layered perovskite Ca3O7Ti2; Boltzmann equation in r2SCAN; relative coherence contribution to the lattice thermal conductivity at 300 K (BTE, r2SCAN): 31.91 %; max-to-min anisotropy ratio of the phonon thermal conductivity at 300 K from r²SCAN BTE calculations: 1.09; 300 K lattice thermal conductivity (LTC) in the lowest-κ direction from r2SCAN Boltzmann transport calculations: 3.32 W/m·K; mean fractional phonon linewidth at T = 300 K from r²SCAN Boltzmann transport calculations: 3.78 %; average lattice thermal conductivity at 300 K (r2SCAN): 3.5 W/m·K
lanthanum yttrium germanide LaY2Ge4 [#71]; r2SCAN; bulk modulus: 76 GPa
sodium indium oxide NaInO2 [#166]; r2SCAN; net magnetization: 0.00 μB per atom
BrSbSr2 [#166]; Boltzmann equation in r2SCAN+rVV10; relative coherence contribution to the lattice thermal conductivity at 300 K (BTE, r2SCAN): 9.38 %; max-to-min anisotropy ratio of the phonon thermal conductivity at 300 K from r²SCAN BTE calculations: 1.22; 300 K lattice thermal conductivity (LTC) in the lowest-κ direction from r2SCAN Boltzmann transport calculations: 0.78 W/m·K; mean fractional phonon linewidth at T = 300 K from r²SCAN Boltzmann transport calculations: 5.08 %; directionally averaged lattice thermal conductivity κ_L at 300 K from the r2SCAN phonon BTE: 0.89 W/m·K